ordered Mg0.4Cd0.2Zn0.4Se in Imm2
functional: DFT (r2SCAN)
density: 4.52 g/cm³
energy above competing phases: 13 meV/atom
cohesive energy: 3.08 eV/atom

HfTaCO in Pnma, no spin
functional: DFT (r2SCAN)
density: 13.91 g/cm³
cohesive energy: 7.73 eV/atom
states at Fermi level: 0.359 per eV per atom

yttrium rhenium carbide (Y12Re5C15) in P-62m
functional: DFT (r2SCAN)
density: 7.10 g/cm³
energy above competing phases: 4 meV/atom
cohesive energy: 6.80 eV/atom
states at Fermi level: 0.19 per eV per atom

hafnium zirconium nitride (Hf2Zr2N3) in C2/m
functional: r2SCAN+rVV10
density: 10.26 g/cm³
energy above competing phases: 31 meV/atom
cohesive energy: 7.43 eV/atom
states at Fermi level: 0.35 per eV per atom